| Crystal | Space group | System | Theory | Remark | Result |
|---|---|---|---|---|---|
| wurtzite CdSe | P63mc | Mn on Cd's site, in the growth that favours it most, with chemical potentials relative to the elements of -0.54 eV for Mn and 0 eV for Cd | r2SCAN+rVV10 with HSE06 band edges | the defect may not keep this charge in a larger cell; not checked against measurements | defect formation energy of the +2 charge state for EF at the valence band edge 0.69 eV; defect formation energy of the +1 charge state for EF at the valence band edge 0.24 eV |
| solid Ga(iPr-guan)2Cl | - | molecular solid in P21/c, primitive cell of 4 formula units, assumed to pack like the corresponding aluminum compound | r2SCAN+rVV10//rev-vdW-DF2 | the same calculation in rev-vdW-DF2 missed its lab check on differences between like compounds | magnitude of the static lattice energy (vibrations neglected) 149.9 kJ mol⁻¹; approximate solid-to-gas enthalpy change at 298 K (static energy change − 2RT) 144.9 kJ mol⁻¹ |
| a bilayer of GaSe-type Ga2SSe (S-Ga-Ga-Se from the bottom) on ZrS2 in AbC AccA stacking | - | sites lettered from the bottom, anions in capitals, strained to a common lattice | rev-vdW-DF2 | not checked against measurements; sensitive to the choice of valence shells | interlayer distance between facing atomic planes 3.019 Å |
| a-SiO2 terminated by OH at an areal density of 4.1 nm⁻² | - | band of the C-C stretch of CH bonded to two C (mixed with the bend of CH bonded to two C; the 3rd highest in wavenumber of 4 such; one mode per cell) at the reacting site after the step O-H* + SiPh(OMe)3 → O-SiPh(OMe)2* + MeOH, cell covering 1.5 square nanometres | r2SCAN+rVV10 | not checked against measurements; one small patch, and a learned potential made the glass; the product may have lower forms | IR band intensity per simulation cell (electric field along the surface normal) 0.0 km/mol |
| zinc-blende SiGe | - | Ag_{Si} center, an ordered alloy, charge +1, spin 1, about Cs symmetry, nucleus: Si with 4 Ge at 2.40 Å, 5.97 Å from the atom with the most spin, mean of 4 alike | r2SCAN on HSE06 geometries | the isotropic part lacks core polarization | Fermi-contact hyperfine coupling a for silicon-29 -5.06 MHz; axial spin-dipolar term b of the ²⁹Si A-tensor (A∥ = a_iso + 2b) -1.29 MHz |
| dissociation of adsorbed SiCl2 into adsorbed SiCl and Cl on the F-covered, Si-terminated Mo3Si(110) surface (14.8 F nm⁻²) | - | 1.35 nm² of surface per periodic cell | harmonic transition-state theory on rev-vdW-DF2 | this method missed its lab check on clean surfaces' barriers; the layer has a lower arrangement that the search missed; the barrier may be too high, as the path starts above the reactants' lowest state; the surface itself rearranges; counts from the reactant's rearranged layer; the top may be too high, as its layer is in a higher form than the reactant's; may include a further rebuilding of the surface; any barrier to entering the layer is left out; only an estimate, as no saddle converged | log10 of the reactive sticking coefficient at 300 °C, neglecting site blocking by the layer -3.2 |
| amorphous In-Ga-Zn oxide (In:Ga:Zn = 1:4:1) | - | Zn atom (bonded to 4 O; 2.56 Å from the defect) at an O vacancy holding two H (charge +2; as one H on metal and a hydroxyl; the missing O was bonded to 2 Ga and 1 Zn; nearest metals Ga at 1.8 Å, Ga at 1.9 Å, Zn at 2.6 Å, Ga at 2.9 Å and Ga at 3.7 Å) | HSE06 on r2SCAN geometries | such values missed their lab check; a learned potential made the glass | ⁶⁷Zn quadrupole coupling constant (C_Q) 26.6 MHz |
| HfAl2O5 in the amorphous state | - | reaction Al-O + H2 → Al-H + H-O of one molecule with one Al-O bond, reactant complex, one representative bond of original length 1.82 Å between the attacked Al (bound to 5 O) and the leaving O (bound to 3 Al, at 98° and 132° to the bond) | r2SCAN+rVV10 | a learned potential made the glass; other bonds change too | Al···O separation of the attacked centre and the leaving atom 1.80 Å; internuclear distance r between the target aluminum and the molecule's hydrogen atom that attacks it 2.34 Å; d(H_attacking–H_transferred) 0.75 Å; O···H distance (leaving atom to transferred atom) 2.32 Å |
| an O vacancy near the interface of amorphous La2O3 on amorphous SiO2 | - | 1.5 Å into the amorphous La2O3 from interface 2, at a site bonded to 4 La | HSE06 | one site in one model | total spin magnetization in charge state +2 0.00 μ_B; shortest La···La separation across the vacancy, charge state +2 3.76 Å |
| P adatom on the Si-terminated PtSi(011) surface | - | cell axes with b < a < c, 1.3 P/nm², most stable site | RPBE on rescaled rev-vdW-DF2 geometries | the same calculation in rev-vdW-DF2 missed its lab check on pure metals | P chemisorption energy (gas ref. PH3 − 3/2 H2, exothermic negative) 0.02 eV |
| GeO2/Ge(001) interface | - | Ge atom (bonded to 4 Ge at 2.43 to 2.48 Å; 3.3 Å from the defect's centre; 5.0 Å into the Ge from the interface) at interstitial H (charge +1; 7.3 Å into the Ge from the interface) in a stack | r2SCAN ΔSCF on HSE06 geometries | atoms' shifts narrowly missed their lab check; one small model of the interface | Ge 2p BE shift vs. the same atom without the defect 0.33 eV |
| amorphous Ga-Zn-O with Ga:Zn = 1:1 | - | O atom (of a hydroxyl; neighbours Ga at 1.86 Å (which has 4 O), Zn at 2.02 Å (4 O); H at 0.986 Å; 0.99 Å from the defect) at interstitial H (charge +1; as a hydroxyl; nearest metals Ga at 2.3 Å, Ga at 2.3 Å, Zn at 2.4 Å, Ga at 2.7 Å and Zn at 3.0 Å), convolved with a 1 eV broadening function, energies calibrated on the observed peak of ZnO | r2SCAN with half a core hole | not checked against measurements; a learned potential made the glass; includes a lasting rearrangement of the glass | absolute height of the 1st of 2 peaks in the oxygen K-edge absorption spectrum 0.87 Mb; oxygen K-edge photoabsorption cross section at peak 2 of 2 1.53 Mb |
| Pt monomer on bare InAs(110) | - | - | rev-vdW-DF2 | the same calculation in r2SCAN+rVV10 missed its lab check on barriers; the adatom is metastable, as it's lower once it enters or rearranges the surface; it may sink or react before it hops; probably depends on the cell's size | lowest hopping diffusion barrier 0.392 eV |
| GaAs | F-43m, no. 216 | ordered substitutional alloy with Si occupying 1/8 of the Ga sites, neutral Ga7SiAs8 supercell, space group F-43m, (111)[11-2] shear, all other stress components relaxed | RPBE | - | shear component of the Cauchy stress at an imposed shear strain of 1.4% 0.28 GPa; shear component of the Cauchy stress at an imposed shear strain of 3.5% 0.70 GPa; shear component of the Cauchy stress at an imposed shear strain of 7% 1.36 GPa; shear component of the Cauchy stress at an imposed shear strain of 10.5% 1.96 GPa; shear component of the Cauchy stress at an imposed shear strain of 14% 2.51 GPa; shear component of the Cauchy stress at an imposed shear strain of 17.5% 3.00 GPa |
| ZrSSe (S-Zr-Se from the bottom) on SnSe2 bilayer in AbC AbC stacking | - | bottom-up stacking notation, uppercase anions, strained into a commensurate 1×1 cell | LDA | not checked against measurements | absolute VBM position (referenced to the vacuum above) -6.009 eV; E_CBM − E_vac (top side) -5.578 eV |
| tetragonal MgF2 | - | P_{Mg} center, under the most favourable growth conditions for the dopant, Δμ_P = 0 eV and Δμ_Mg = -4.81 eV relative to the elemental phases | r2SCAN with HSE06 band edges | an unsure finite-size correction; not checked against measurements | defect formation energy of the -4 charge state for EF at the valence band edge 37.69 eV; defect formation energy of the -5 charge state for EF at the valence band edge 47.49 eV |
| amorphous In-Ga-Zn oxide (In:Ga:Zn = 3:1:1) | - | O atom (bonded to 4 In at 2.16 to 2.35 Å), defect-free, quenched sample 8 | r2SCAN with semicore states | such values missed their lab check; a learned potential made the glass | ¹⁷O quadrupole coupling constant (C_Q) 3.26 MHz |
| In3AlAs4 | P-43m, no. 215 | Pt_{Al} center, ordered alloy | DD-RSH-CAM | spin-orbit coupling matters here, and is left out; less sure for a partly filled d or f shell; a charge may not be stable; a lower state may be missing | (+2/+1) thermodynamic transition level above the valence band edge 0.04 eV; (+2/+1) thermodynamic transition level below the conduction band edge 1.12 eV |
| surface reaction SiH(CH3)3_ads → Si(CH3)3_ads + H_ads on Ir(111) with 7.8 × 10¹⁴ cm⁻² of preadsorbed Cl | - | 1.03 nm² of surface per periodic cell | rev-vdW-DF2 | this method missed its lab check on clean surfaces' barriers; the search may have missed a lower arrangement of the layer; the clean surface's value is doubtful | transition-state destabilization relative to the clean surface, both energies referenced to the gas (positive = less stable) 0.33 eV |
| amorphous In-Zn-O with In:Zn = 1:1 | - | O atom (bonded to 2 In and 2 Zn at 1.90 to 2.19 Å), quenched structure 5, no defects | r2SCAN with semicore states | such values missed their lab check; a learned potential made the glass | ¹⁷O quadrupole coupling constant (C_Q) 1.72 MHz |
| amorphous In-Ga-Zn oxide (In:Ga:Zn = 2:3:1) | - | O atom (bonded to 2 In and 1 Ga; to 3 In and 1 Ga without the defect; 2.95 Å from the defect) at interstitial H (charge +1; as a hydroxyl; nearest metals Ga at 2.4 Å, Ga at 2.5 Å, In at 2.7 Å, Ga at 2.9 Å and Ga at 3.0 Å) | r2SCAN | not checked against measurements; a learned potential made the glass; without the cell's charged background, about 0.2 eV higher per unit of positive charge; with the core hole its sign may differ | initial-state contribution to the O 1s binding energy shift from the average over O atoms in the defect-free film 0.06 eV; change in the atom's initial-state O 1s binding energy on introducing the defect 0.12 eV |
| MoCl5* dissociation into MoCl4* and Cl* on the Si-terminated (112) surface of tetragonal MoSi2 with 5.6 preadsorbed I atoms per nm² | - | 1.24 nm² of surface per periodic cell | harmonic transition-state theory on optB88-vdW//rev-vdW-DF2 | the same calculation in rev-vdW-DF2 missed its lab check on clean surfaces' barriers; the surface itself rearranges; the layer rearranges into a higher form than its reference, and a lower one may exist; the search may have missed a lower arrangement of the layer | log10(k1/s⁻¹), forward step, T = 200 °C 9.9; log10(k1/s⁻¹), forward step, T = 300 °C 10.2; log10(k1/s⁻¹), forward step, T = 400 °C 10.5; 300 °C reverse rate constant per site at unit coverages, log10(k/s⁻¹) 13.1 |
| a free-standing (101) film of 6 cation layers cut from anatase (I41/amd) TiO2 | - | 2×1 cell, bare, doped with 1 Ta for Ti and 1 N for O per 39 Å² cell, dopants in the outermost cation layer | one-shot HSE06 on r2SCAN+rVV10 orbitals and geometries | not checked against measurements | solution energy (taking up monoclinic TaON and giving off rutile TiO2) 0.173 eV per Ta |
| amorphous Ga-Zn-O with Ga:Zn = 1:2 | - | Ga atom (with a share of the trapped electrons; neighbours O at 1.88, 1.88 and 1.96 Å; nearest metal Zn at 2.37 Å; 1.71 Å from the defect) at an O vacancy (charge 0; the missing O was bonded to 1 Ga and 3 Zn; nearest metals Zn at 1.4 Å, Ga at 1.7 Å, Zn at 2.5 Å, Zn at 2.7 Å and Zn at 2.8 Å) | r2SCAN | not checked against measurements; a learned potential made the glass; with the core hole its sign may differ | initial-state contribution to the Ga 1s binding energy shift from the average over Ga atoms in the defect-free film -0.10 eV; change in the atom's initial-state Ga 1s binding energy on introducing the defect 0.09 eV |
| ZrC | Fm-3m, no. 225 | Co_{Zr} center, chemical-potential range limited by precipitation of the pure elements or by vacancies forming spontaneously, without other compounds as competing phases | r2SCAN | not checked against measurements | heat of solution of bulk cobalt at the Zr-rich limit 5.02 eV; heat of solution of bulk cobalt at the C-rich limit 3.88 eV |
| H interstitial embedded within the layer of free-standing monolayer GaSe | - | - | r2SCAN+rVV10 with spin–orbit coupling | one charge is never the lowest in HSE06 (negative U); such values missed their lab check | (+1/0) thermodynamic transition level above the valence band edge 1.52 eV; (+1/0) thermodynamic transition level below the conduction band edge 1.05 eV; CTL (+1/0) w.r.t. vacuum -4.54 eV; (0/-1) thermodynamic transition level above the valence band edge 1.12 eV; (0/-1) thermodynamic transition level below the conduction band edge 1.45 eV; CTL (0/-1) w.r.t. vacuum -4.94 eV |
| amorphous 1:3:2 indium-gallium-zinc oxide | - | O atom (bonded to 1 In, 1 Ga and 1 Zn; 2.79 Å from the defect) at an O vacancy with one H 3.9 Å away (charge -1; as H on metal; the missing O was bonded to 2 Ga and 1 Zn; the metals nearest to the vacant site are Zn at 1.2 Å, Ga at 1.8 Å, Ga at 2.2 Å, Zn at 3.1 Å and Zn at 3.6 Å) | r2SCAN | such values missed their lab check; a learned potential made the glass; metals trap two of the electrons, and in HSE06 such forms are almost never as stable as charge +1; includes a lasting rearrangement of the glass | ¹⁷O quadrupole coupling constant (C_Q) 4.46 MHz; EFG tensor asymmetry 0.37 |
| α-CaF2 | - | Rh_{Ca} center | DD-RSH-CAM | - | d_min(Rh–F), q = -1 2.45 Å; Rh off-site displacement, q = -1 0.00 Å; d_min(Rh–F), q = -2 2.28 Å; Rh off-site displacement, q = -2 1.24 Å; d_min(Rh–F), q = -3 2.05 Å; Rh off-site displacement, q = -3 1.26 Å |
| three-coordinated Si defect (2 × Si, 1 × O neighbors) near the interface of Si(001) with HfO2 | - | 0.6 Å into the Si from interface 2, the lower (001) face of Si against HfO2, total charge 0, reaction: Si• + HF → Si-F + H | LC-ωPBE | one path at one site in one model; not checked against measurements | ΔE_rxn (separated reactants → separated products) -0.39 eV |
| GaN(10-10) whose top Ga and N atoms carry one NH2 and one H respectively | - | simulation cell with a 0.99 nm² cross-section parallel to the surface | r2SCAN+rVV10 | - | VBM of the upper half of the slab vs. vacuum -5.35 eV; LUMO level of the upper half of the slab relative to vacuum -2.49 eV |
| InGaZnO4 (R3m) containing 3.1×10²¹ cm⁻³ of Ti_Zn defects (25% of Zn sites) | - | crystalline, Ga and Zn in distinct layers, ordered neutral dopants, lattice constants fixed at pristine r2SCAN values, dopant site symmetry m, SOC neglected | TASK on r2SCAN geometries | not checked against measurements; another form is close in energy, and other methods may prefer it; dopant states pin the Fermi level, so the carrier count is an estimate; the valence band edge is ill-defined | shift on doping of the fourth-lowest level into which the valence band edge splits (majority spin) 5.621 eV; spectral weight of the fourth-lowest level into which the valence band edge splits (majority spin) 10 %; shift on doping of the fifth-lowest level into which the valence band edge splits (majority spin) 5.664 eV; spectral weight of the fifth-lowest level into which the valence band edge splits (majority spin) 10 % |
| a Ga vacancy with added H near the interface of Al2O3 on As-terminated In0.5Ga0.5As(001) | - | 5.4 Å into the In0.5Ga0.5As from interface 1, the upper As-terminated (001) face of In0.5Ga0.5As against Al2O3 | HSE06 | one site in one model; includes a wider rearrangement of the stack; this method missed its lab check | defect transition level (+2/0) above EV of In0.5Ga0.5As 0.16 eV; defect transition level (0/-2) above EV of In0.5Ga0.5As 0.27 eV |